{"formula": "orthorhombic Sr2ZnAs", "sg": "Amm2", "xc": "r2SCAN+rVV10", "resistivity–mean free path product along the worst axis [×10⁻¹⁶ Ω m²]": 170}